Computed values

| compound | space group | method | result |
|---|---|---|---|
| Ra2ZrTiO6 | Amm2 | PBEsol | direction-averaged CLTE (PBEsol, full QHA, T = 300 K) 9.6 10⁻⁶/K; proportion of the expansion from γ > 0 modes offset by γ < 0 modes at room temperature in PBEsol 4 % |
| Na5GaO4 | P42mc | r2SCAN | formation energy from the elements -1.66 eV/atom |